First-principles data

Task: estimate the HSE06 on r2SCAN geometries result for an In atom (bonded to 6 O at 2.10 to 2.28 Å) in amorphous In-Zn-O with In:Zn = 2:1 (melt-quench model no. 5, without defects) (remark: such values missed their lab check, which had only other elements; a learned potential made the glass).
Answer: quadrupole coupling constant C_Q of ¹¹⁵In 163 MHz

Task: estimate the r2SCAN result for an In atom (bonded to 6 O at 2.07 to 2.36 Å) in amorphous In-Ga-O with In:Ga = 2:1 (melt-quench model no. 7, without defects) (remark: such values missed their lab check, which had only other elements; a learned potential made the glass).
Answer: quadrupole coupling constant C_Q of ¹¹⁵In 303 MHz and asymmetry ηQ of the quadrupole coupling tensor 0.82

Q: What does HSE06 on r2SCAN geometries give for an In atom (bonded to 6 O at 2.10 to 2.33 Å) in a-InGaZnO (In:Ga:Zn = 2:1:2) (melt-quench model no. 7, without defects) (remark: such values missed their lab check, which had only other elements; a learned potential made the glass)?
A: The quadrupole coupling constant C_Q of ¹¹⁵In is -229 MHz.

Task: estimate the r2SCAN result for an In atom (bonded to 6 O; 3.76 Å from the defect) at interstitial H (charge -1; as a hydroxyl; nearest metals Ga at 2.5 Å, In at 2.7 Å, Ga at 2.7 Å, In at 2.9 Å and Ga at 3.1 Å) in a-InGaZnO (In:Ga:Zn = 3:1:1) (remark: such values missed their lab check, which had only other elements; a learned potential made the glass; it may ionize in a larger cell; metals trap two of the electrons, and in HSE06 such forms are almost never as stable as charge +1; includes a lasting rearrangement of the glass).
Answer: quadrupole coupling constant C_Q of ¹¹⁵In 100 MHz and asymmetry ηQ of the quadrupole coupling tensor 0.83